DFT results

Crystal & System & Method & Ground-state Bader charge of Hf [e] & Hf Bader charge (core-hole state, incl. hole charge) [e] \\
\hline
($\bar{1}$11)-oriented monoclinic HfO$_{2}$ after surface hydroxylation (2.3 × 10¹⁴ terminal and 2.3 × 10¹⁴ bridging OH groups/cm²) & surface Hf atom (bonded to 6 O, and to O of the adsorbate; 1.6 Å below the adsorbate-free surface's top heavy atom) beside intact adsorbed benzaldehyde, adsorption density 0.76 nm⁻² & r2SCAN on r2SCAN+rVV10 geometries & 2.69 & 2.84 \\